Simulation summary

We ran hybrid DFT (HSE06) on rhombohedral MgLi6O4 (R-3m) and found that its calculated bandgap is 6.87 eV. We ran LAK on NaMg4GaP4 (C2/m) and found that its volume per atom is 19.9 Å³/atom. When tetragonal BiSbO2I2 (P4mm) is calculated with r2SCAN+rVV10, the effective hole mass m_h* along the direction of largest mass is 15.61 m_e, the density of states effective mass of holes m_dh is 4.35 m_e, the splitting between the top two valence bands at the VBM is 0.34 eV, the closest approach in energy of the top valence band to the next lower band around the VBM is 0.16 eV and the avg. intralayer hole eff. mass is 0.58 m_e. We ran DFT (PBE) on hexagonal Al2Os3Th (P6/mmm) and found that its net magnetic moment μ is 0.00 Bohr magnetons per atom. When Se2S2Cl2 (C2/c) is calculated with r2SCAN+D4, the enthalpy of formation is -0.11 eV/atom. We ran r2SCAN, of the electrons alone, at long wavelengths on monoclinic KI3Cl2 (C2) and found that its birefringence magnitude is 0.646 and its refractive index is 2.001. When NiPdZn2 (I4/mmm) is calculated with DFT (PBEsol), the density ρ is 9.70 g/cm^3 and the electronic density of states at the Fermi level N(E_F) is 0.25 per eV per atom. When SrSbSe2F (P4/nmm) is calculated with r2SCAN+rVV10, the density ρ is 5.36 g/cm^3, the energy above the convex hull of competing phases is -9 meV/atom and the electronic density of states at the Fermi level N(E_F) is 0.01 per eV per atom.